4H-silicon carbide, point defect Sb_{C}, 4H polytype, hexagonal (h) C site, neutral, 1 unpaired electron | r²SCAN | smallest eigenvalue of the on-site force-constant matrix of Sb 26.8 eV/Å² | intermediate principal value of the onsite force-constant tensor Φ_ii of the antimony atom 27.6 eV/Å² | on-site spring constant k_max of antimony in the direction of greatest stiffness 28.0 eV/Å²
cubic boron arsenide, point defect Sb_{B}, charge +1, 1 unpaired electron | PBEsol (remark: from a small supercell, whose images affect the defect strongly) | smallest eigenvalue of the on-site force-constant matrix of Sb 16.9 eV/Å² | intermediate principal value of the onsite force-constant tensor Φ_ii of the antimony atom 16.9 eV/Å² | on-site spring constant k_max of antimony in the direction of greatest stiffness 17.0 eV/Å²
GaAs (gallium arsenide), point defect Sb_{Ga}, charge +1, 1 unpaired electron | HSE06 (remark: from a small supercell, whose images affect the defect strongly) | isotropic on-site force constant of Sb 10.0 eV/Å²
C (carbon) (Fd-3m, #227), point defect Sb_{C}, charge +1 | PBEsol (remark: from a small supercell, whose images affect the defect strongly) | isotropic on-site force constant of Sb 58.0 eV/Å²
AlAs (aluminum arsenide), point defect Sb_{Al}, charge +2 | PBEsol (remark: from a small supercell, whose images affect the defect strongly) | isotropic on-site force constant of Sb 10.8 eV/Å²